1. rhombohedral LiInSe2 (R-3m), (10-10) surface plane, 5.6 Å thick film: LDA ionization energy 4.86 eV
2. tetragonal Sc4AsTe3 (I4/mmm), (100) surface plane, 8.5 Å thick film: LDA (remark: doubtful) DOS within ~0.2 eV of E_F 0.638 states/eV per atom
3. trigonal Ba3HfTi2O9 (P-3m1), Sb-on-Ti substitution, substitution level 1/6: PET-OMat-S+D3(BJ) (machine-learned potential) energy of substitution 5.00 eV
4. Hg7Se2Te5 (Cm), neutral Hg vacancy (site 7 of 7), 42-atom cell, from the pure elements: LDA (remark: doubtful: it includes the strain energy of another functional's geometry) formation enthalpy 2.25 eV
5. monoclinic Sc3ZrO (Cm), neutral O monovacancy (next to 6 Sc), vs. pure elements, 30 atoms/cell: r2SCAN formation enthalpy 6.30 eV
6. TiMn2S6, sheet: HSE06 computed width of the largest electronic gap close to E_F 0.782 eV, computed electronic gap between occupied and empty levels 0.782 eV, largest single-site spin moment (m_max) 3.281 μ_B
7. monoclinic Lu2ScAlO6 (C2/m), Y-on-Sc substitution, substitution level 1/4: vdW-DF2 (remark: doubtful: it includes the strain energy of another functional's geometry) energy of substitution 0.79 eV
8. rhombohedral GaAl3PSb3 (R3m): PET-OMat-S (machine-learned potential) elastic stiffness coefficient c44 25.81 GPa, Poisson's ratio (Hill) 0.267, estimated Vickers hardness (empirical correlation) 4.341 GPa, longitudinal wave velocity of the polycrystalline aggregate 4.713 km/s, polycrystalline shear wave velocity 2.659 km/s, θ_D^el 290.3 K
9. monoclinic Sc3Cu7Zn2 (C2/m), neutral Cu monovacancy (7-fold site), 36-atom host supercell: r2SCAN mean outward displacement of first-shell atoms from the defect site -0.028 Å, largest displacement magnitude among host-lattice atoms 0.158 Å
10. hexagonal Co3Si (P63/mmc), Cd-on-Co substitution, substitution level 1/18: LDA DOS within ~0.4 eV of E_F 1.387 states/eV per atom
11. orthorhombic AuSn (Pnma), (100) surface plane, 13.0 Å thick film: r2SCAN mean distance to the closest neighbouring atom 2.788 Å, separation of the film's two opposite outermost atomic planes 11.11 Å, min. internuclear distance 2.759 Å
12. orthorhombic La4RuAu3 (Pmm2): r2SCAN formation enthalpy -0.75 eV per atom
13. hexagonal Ta4SnC2As (P-6m2), W-on-Ta substitution (site 1 of 2), substitution level 1/16: r2SCAN lattice parameter a 3.298 Å, lattice parameter c 12.65 Å, mean dopant-site bond length (CN = 3) 2.198 Å, relative change in mean atomic volume -0.308 %
14. RbK2OsO4 (I-4m2), (100) surface, 15.8 Å film: HSE06 ionization energy 4.32 eV
15. trigonal La3AgAl3Ge2 (P31m), neutral Al monovacancy, vs. pure elements, 27 atoms/cell: r2SCAN formation enthalpy 0.91 eV
16. tetragonal CaRu4Sn6 (I-42m), (001) surface plane, 14.7 Å thick film: PET-OMAD-S (machine-learned potential) surface formation energy 1.48 J m-2
17. cubic RuZn6 (Fm-3m): optB88-vdW computed band gap E_g 0.00 eV
18. Ti3SiO (Cmcm): r2SCAN lattice parameter a 3.147 Å, b lattice parameter 10.36 Å, lattice parameter c 7.948 Å, ρ 4.811 g/cm^3, mean distance to the closest neighbouring atom 2.194 Å, min. internuclear distance 2.054 Å
19. cubic In3BN4 (P-43m), neutral H interstitial, vs. pure elements, 64 atoms/cell: r2SCAN formation enthalpy -0.54 eV
20. tetragonal HfCoAl5 (P4/mmm), neutral Co antisite on the Al site (12-fold site), 28-atom host supercell: r2SCAN mean outward displacement of first-shell atoms from the defect site -0.074 Å, largest displacement magnitude among host-lattice atoms 0.144 Å
21. monoclinic Bi3Te2Se2 (C2/m): LDA compression modulus 35 GPa
22. triclinic AlSeO4F (P-1): PBEsol computed width of the largest electronic gap close to E_F 3.515 eV, computed electronic gap between occupied and empty levels 3.515 eV
23. monoclinic Li2MgZrS4 (P2/m): HSE06 direction-averaged hole mass m_h (harmonic mean) 0.583 m_e
24. ScNi2Al2 (P4/nmm), (100) surface, 5.7 Å film: HSE06 E_vac − E_F 4.23 eV